Computed values

[MACE-MPA-0 (machine-learned potential)] InSe (indium selenide) in Fm-3m, No. 225, in the unit cell of InTe: K_0 = 25 GPa; vs measured: unstrained InSe (γ, R3m): bulk modulus 24 GPa (single crystal, single-crystal XRD)
[LDA] intermetallic AuAgSn2 in P-3m1, No. 164: mean density of states in a window of roughly ±0.2 eV centred on E_F = 0.347 states/eV per atom, Fermi velocity averaged over the Fermi surface = 10.86 10⁵ m/s